Calculated properties

According to r²SCAN, CdIn2GeN4(110) surface (Pmn21) has a VBM depth below vacuum of 5.26 eV. At the r²SCAN level, CaY2O4 (Pnma) shows an atomic volume of 13.9 Å³/atom.